First-principles data

compound	space group	theory	energy of formation [eV per atom]
SnAlInGeO6	R3	SevenNet-0 (machine-learned potential)	-1.78
In4Se3S	Cm	PBE+D3(BJ)	-0.50